Computed values

We ran r²SCAN on a Se atom occupying a S lattice site (SeS) in NiAs-type TiS (x_Se = 4.17%) and found that its DOS within ~0.4 eV of E_F is 0.615 states/eV per atom.

When a neutral H interstitial in La6As2P3Se in P-1 (36-atom cell) is calculated with r²SCAN, the DOS within ~0.4 eV of E_F is 0.183 states/eV per atom.

We ran PBEsol on a Be atom occupying a Ni lattice site (BeNi) in Cu3Au-type MnNi₃ (sublattice concentration 1/24) and found that its DOS within ~0.4 eV of E_F is 1.068 states/eV per atom, its spin polarization near the Fermi level is 24.10 %, its net spin magnetic moment per cell is 34.73 μB and its maximum site-projected spin moment is 3.064 μB.

We ran MN15-L on a neutral Al antisite on the Ru site (AlRu) in Hf₂RuAl₃ in R-3m, no. 166 (supercell size: 24 atoms) and found that its DOS within ~0.4 eV of E_F is 0.654 states/eV per atom.